Computed values

Formula  Symmetry  Functional  Result
Ba<sub>3</sub>As<sub>2</sub>P  #189  HSE06  calculated least direct gap 1.13 eV; calculated band gap with spin-orbit coupling 0.93 eV
C<sub>4</sub>H<sub>18</sub>CaCl<sub>2</sub>O<sub>8</sub>  #15  HSE06  calculated least direct gap 6.96 eV; calculated band gap with spin-orbit coupling 6.92 eV
Na<sub>2</sub>PaS<sub>3</sub>  #12  r²SCAN  calculated least direct gap 0.84 eV; calculated band gap with spin-orbit coupling 0.64 eV
TlCaSbI<sub>6</sub>  #149  HSE06  calculated least direct gap 2.83 eV; calculated band gap with spin-orbit coupling 2.06 eV; calculated least direct gap with spin-orbit coupling 2.36 eV
CsYbSe<sub>2</sub>  #194  HSE06  calculated least direct gap 1.71 eV
C<sub>15</sub>H<sub>7</sub>F<sub>3</sub>N<sub>2</sub>OS  #2  r2SCAN+rVV10  calculated least direct gap 2.92 eV
Tl<sub>3</sub>SeBr  #12  HSE06  calculated least direct gap 1.29 eV; calculated band gap with spin-orbit coupling 0.64 eV; calculated least direct gap with spin-orbit coupling 1.16 eV
Li7Co5O12  P-1  HSE06  calculated least direct gap 2.51 eV